First-principles data

[LDA] Ti₂Pt₂GeSi in R3m, no. 160: enthalpy of formation = -0.96 eV/atom
[PBEsol] Ti2W in I4/mmm (remark: without LO-TO splitting): highest optical phonon frequency at Γ = 276 cm^-1
[PET-OMAD-S (machine-learned potential)] AlB₂As₃ in Imm2, no. 44: volume = 16.3 Å3/atom
[HSE06+D3] orthorhombic SiS2 in Ibam, -0.5% uniaxial strain along [100]: calculated minimum direct band gap = 4.506 eV, energy relative to the unstrained structure = 0.023 meV atom⁻¹, uniaxial stress (tension positive) = -0.034 GPa
[PBEsol] Li2MgSnSe3S in P1: conduction-band effective mass = 0.30 m₀
[GAM] ScLiSSe in R3m: calculated E_gap = 1.51 eV
[optB88-vdW] Cd₂Zn₃STe₄ in R3m, no. 160: enthalpy of formation = -0.46 eV/atom
[HSE06] InScO₂ in R3̄m, no. 166: volume = 15.2 Å3/atom
[r2SCAN] SrTiF6 in R-3m, -0.75% biaxial strain in the (0001) plane: wavenumber of the lowest-lying optical phonon at the Brillouin zone centre (negative if imaginary) = -55.94 cm^-1, average electronic part of the relative permittivity = 2.533, directionally averaged long-wavelength refractive index = 1.592, double refraction (n_e − n_o) = 0.039
[PBEsol] Ba₂In₂O₅ (barium indate) in P4/mmm, no. 123 (remark: doubtful): average electronic part of the relative permittivity = 5.317, directionally averaged long-wavelength refractive index = 2.306
[r2SCAN+D3(BJ)] PdTeI₂ in P2₁/m, no. 11: DOS within ~0.4 eV of E_F = 0.183 states/eV per atom
[HSE03] Nb₄Rh₄Sn₃Sb in P4̄3m, no. 215, -1% equibiaxial strain in (111): DOS within ~0.4 eV of E_F = 0.750 states/eV per atom, energy relative to the unstrained structure = 3.338 meV atom⁻¹, average of the two in-plane principal stresses (tension taken as positive) = -2.800 GPa
[PBEsol] Cd₂MgS₂Te in P3m1, no. 156: volume = 27.0 Å3/atom
[GLLB-SC] ordered Mg₀.₂₅Zn₀.₇₅Se in P3m1, no. 156: conduction-band effective mass = 0.14 m₀
[PBEsol] CdSnO₃ (cadmium metastannate) in P2₁/m, no. 11, -1.5% uniaxial strain parallel to [010]: volume = 14.9 Å3/atom
[HSE06] CsNO₂ (cesium nitrite) in Imm2, no. 44: volume = 26.1 Å3/atom